Crystal & Case & Functional & Remark & Result \\
\hline
O-deficient site (V_O) with 2 F added, close to the a-HfO2/a-Al2O3 interface & 0.1 Å into the amorphous Al2O3 from interface 1 & r2SCAN & one site in one model; the defect moves or rebonds away from this site; a lower structure may be missing; includes a wider rearrangement of the stack; its depth differs with its charge; not checked against measurements & E_bind(2 F) referenced to free atoms, positive for binding, q = +2 for both initial and final states 6.50 eV; energy required to remove 2 F as free atoms, with E_F at the VBM of amorphous HfO2 6.50 eV; binding energy of 2 F relative to free atoms (positive = bound), with the Fermi level at midgap of amorphous HfO2 9.98 eV \\
O vacancy with added 2 F near the interface of SiO2 on Si0.5Ge0.5(001) strained to Si & 0.3 Å into the Si0.5Ge0.5 from interface 1 & HSE06 & one site in one model; not checked against measurements & E_bind(2 F) referenced to free atoms, positive for binding, q = 0 for both initial and final states 9.53 eV; dissociation energy into 2 free F atoms, Fermi level at the VBM of Si0.5Ge0.5 9.53 eV; energy released on binding 2 free F atoms, E_F at mid-gap of Si0.5Ge0.5 9.53 eV; binding energy relative to 2 atomic F (positive if bound), E_F = E_VBM + E_g of Si0.5Ge0.5 9.53 eV \\
N vacancy with 2 F atoms added near the interface between Al2SiO5 and GaN(0001) & 1.5 Å into the GaN from interface 1, the Ga face, (0001), of GaN against Al2SiO5 & HISS & one site in one model; not checked against measurements & binding energy relative to 2 atomic F (positive if bound), E_F = E_VBM + E_g of GaN 8.30 eV \\
O vacancy with added 2 F near the interface of SiO2 on Si(001) (model 2) & 1.4 Å into the amorphous SiO2 from interface 1 & HISS & one site in one model; not checked against measurements & E_bind(2 F) referenced to free atoms, positive for binding, q = 0 for both initial and final states 10.35 eV; binding energy vs. 2 free F atoms (bound if > 0), Fermi energy at the valence-band maximum of Si 10.35 eV; dissociation energy into 2 free F atoms, Fermi level at midgap of Si 10.35 eV; binding energy relative to 2 atomic F (positive if bound), E_F = E_VBM + E_g of Si 10.35 eV \\
complex of one oxygen vacancy and 2 fluorine atoms near the interface of orthorhombic-phase Hf0.5Zr0.5O2(100) on amorphous SiO2 & 5.7 Å into the amorphous SiO2 from interface 1 & HSE06 & one site in one model; not checked against measurements & E_bind(2 F) referenced to free atoms, positive for binding, q = 0 for both initial and final states 11.32 eV; binding energy (positive if bound) relative to 2 free F atoms (Fermi level at the CBM of orthorhombic Hf0.5Zr0.5O2) 11.32 eV \\
O vacancy with 2 F atoms added near the interface between Al2O3 and Al0.25Ga0.75N(0001) & 0.8 Å into the amorphous Al2O3 from interface 1, the Ga face, (0001), of Al0.25Ga0.75N against Al2O3 & HSE06 & one site in one model; not checked against measurements & E_bind(2 F) referenced to free atoms, positive for binding, q = 0 for both initial and final states 9.97 eV; binding energy relative to 2 atomic F (positive if bound), E_F = E_VBM + E_g of Al0.25Ga0.75N 9.97 eV \\
O-deficient site (V_O) with 2 F added, close to the a-HfO2/a-In2O3 interface & 2.0 Å into the amorphous HfO2 from interface 1 & HISS & one site in one model; a lower state of another sort isn't counted; a lower structure may be missing; not checked against measurements & energy required to remove 2 F as free atoms, with E_F at the VBM of amorphous In2O3 4.84 eV \\